We ran DFT-PBEsol on Ba2La4FeCo [R3m] (2 + 2 superlattice) and found that its E_f is 0.06 eV/atom.
When monoclinic AgAuP2O4 [Pm] (periodic 1/1 multilayer) is calculated with HSE06+D3, the cell volume per atom is 15.6 Å3/atom.
When hexagonal Fe2CoPt intermetallic [P-6m2] is calculated with optB88-vdW, the mean density of states in a window of roughly ±0.4 eV centred on EF is 1.145 states/eV per atom, the spin polarisation of the electronic states near the Fermi level is -56.50 % and the maximum local spin moment is 2.715 μ_B.
We ran PET-OMAD-S (machine-learned potential) on monoclinic Sr2Ag2Pd2ZnGe3 [P2] (periodic 2/2 multilayer) and found that its E_f is -0.50 eV/atom.
When tetragonal DyCo2BC [I4mm] is calculated with SevenNet-l3i5 (machine-learned potential), the E_f is -0.44 eV/atom.
When monoclinic Ag4Pb2Se3S3 [Cm] (periodic 1/1 multilayer) is calculated with DFT-PBEsol, the calculated bandgap energy is 0.00 eV.
We ran SevenNet-0 (machine-learned potential) on Mg2LaSmCu4 [P-6m2] (1 + 1 superlattice) and found that its compression modulus is 63 GPa.
We ran DFT-PBEsol on orthorhombic Fe3AlSiGe [Pmma] (periodic 2/2 multilayer) and found that its mean density of states in a window of roughly ±0.4 eV centred on EF is 0.705 states/eV per atom.
We ran DFT (LDA) on PbCdSTe [R3m] and found that its average electron effective mass is 0.14 m_e.
We ran r²SCAN+rVV10 on rhombohedral CdHgSeS [R3m] (periodic 1/1 multilayer) and found that its mean density of states in a window of roughly ±0.4 eV centred on EF is 0.365 states/eV per atom.
We ran DFT-PBEsol on tetragonal WIr2Pt2 intermetallic [P4/m] (periodic 1/1 multilayer) and found that its E_f is -0.17 eV/atom.
When SrCaCo4Ga4 [F222] (1 + 1 superlattice) is calculated with hybrid DFT (HSE06), the E_f is 0.02 eV/atom.
We ran hybrid DFT (HSE06) on monoclinic Al4Se3STe2 [Cm] and found that its cell volume per atom is 28.1 Å3/atom.
We ran DFT-PBEsol on tetragonal MnPt4Ni3 intermetallic [I4/mmm] and found that its cell volume per atom is 13.0 Å3/atom.
When cubic TiGaRuIr intermetallic [F-43m] (periodic 1/1 multilayer) is calculated with TPSS, the mean density of states in a window of roughly ±0.4 eV centred on EF is 0.255 states/eV per atom.
When orthorhombic calcium magnesium lead phosphide CaMgPb2P4 [P2221] (periodic 2/2 multilayer) is calculated with DFT-PBEsol, the average electron effective mass is 0.12 m_e.
We ran DFT-PBEsol on monoclinic tantalum molybdenum chromium carbide TaMoCr2C2 [Pm] and found that its mean density of states in a window of roughly ±0.4 eV centred on EF is 0.738 states/eV per atom.
When tetragonal RhNi3 intermetallic [I4/mmm] is calculated with DFT-PBEsol, the lattice parameter a is 3.549 angstrom, the lattice constant c is 7.175 angstrom, the D_calc is 10.25 g/cm3, the mean nearest-neighbour (NN) spacing is 2.509 angstrom and the average bond length from Ni to its 12 closest atoms is 2.519 angstrom.
When monoclinic Cd3Zn3SeSTe4 [Pm] (periodic 1/1 multilayer) is calculated with DFT-PBEsol, the cell volume per atom is 28.3 Å3/atom.
We ran DFT (r2SCAN) on orthorhombic niobium silicide Nb3Si [Pmmn] and found that its mean density of states in a window of roughly ±0.4 eV centred on EF is 0.701 states/eV per atom.
When rhombohedral lanthanum aluminum iron oxide La2AlFeO6 [R-3m] (periodic 2/2 multilayer) is calculated with MACE-MPA-0 (machine-learned potential), the compression modulus is 173 GPa.
We ran PBEsol+DMFT on rhombohedral Ni6MnBi intermetallic [R-3m] (periodic 2/2 multilayer) and found that its largest screened d-shell local moment in the paramagnetic phase is 3.562 μ_B and its max. instantaneous d moment is 3.716 μ_B.
When monoclinic lanthanum iron ruthenium germanide La2FeRuGe2 [P21/m] (periodic 2/2 multilayer) is calculated with DFT-PBEsol, the ΘD (elastic) is 263.0 K.
When AlB2-type LuB2 [P6/mmm] is calculated with HSE12s, the compression modulus is 184 GPa.